First-principles data

| Compound | Space group | System | Method | Remark | net magnetic moment μ [Bohr magnetons per atom] | measured |
|---|---|---|---|---|---|---|
| Sr3CdFe2O6 | C2/m | - | GGA-PBE | - | 0.55 | - |
| tungsten iron boride W2FeB2 | Immm | (1 0 0) face, 9.5 Å film | GGA-PBE | doubtful | 0.17 | - |
| silver chromium sulfide AgCrS2 | R3m | (11-20) face, 3.5 Å film | r²SCAN | - | 0.75 | - |
| anti-ThCr2Si2-type Gd2BiO2 | - | - | GGA-PBEsol | - | 2.78 | - |
| O3-type NaCrS2 | - | (11-20) face, 3.5 Å film | BLYP | - | 0.75 | - |
| CrPS4 | C2/m | 2D slab, 2 layers | HSE | - | 0.50 | - |
| VNbO4 | I41md | (110) surface, 7.0 Å film | GGA-PBEsol | - | 0.22 | - |
| Fe2CoPt2MnNi2 | C2/m | - | r²SCAN | doubtful | 1.75 | - |
| gadolinium nitride GdN | Fm-3m | - | GGA-PBE | - | 3.50 | saturation moment per atom 3.5 μB |
| VOCl | Pmmn | 2D slab, 2 layers | HSE | - | 0.67 | - |
| trigonal FeGa2S4 | - | - | DFT-LDA | - | 0.54 | - |
| magnesium zinc copper oxide Mg2ZnCuO4 | Pm | - | GGA-PBEsol | - | 0.12 | - |
| NiFe intermetallic | R-3m | (10-10) face, 4.3 Å film | GGA-PBEsol | - | 1.78 | - |
| PtNiCu2 intermetallic | Cm | (0 1 0) face, 6.6 Å film | GGA-PBEsol | - | 0.15 | - |
| L12 PtNi3 | Pm-3m | (111) surface, 4.2 Å film | GGA-PBEsol | doubtful | 0.65 | - |
| CsCl-type GdCd | - | (1 1 0) face, 21.0 Å film | GGA-PBEsol | - | 3.76 | - |
| Fe2CoCu | Pmmm | - | DFT-LDA | doubtful | 1.46 | - |
| MnFe2Co intermetallic | P4mm | (1 1 0) face, 6.0 Å film | r²SCAN | - | 2.74 | - |
| Co | - | film with its surfaces parallel to the (0001) planes, about 14 Å thick | LDA (VWN) | - | 1.63 | - |
| H4FeMnO4 | P2/m | sheet, 2 layers | DFT-LDA | not the ground state | 0.90 | - |
| KFe2As2 | I4/mmm | - | GGA-PBE | - | 0.32 | - |
| vanadium tin sulfide VSn2S6 | C2/m | - | GGA-PBE | - | 0.12 | - |
| FeCo4 intermetallic | I4/mmm | (1 1 0) face, 5.2 Å film | revPBE | - | 1.95 | - |
| Ba2Sr2IrRhO8 | Amm2 | - | r²SCAN+rVV10 | - | 0.15 | - |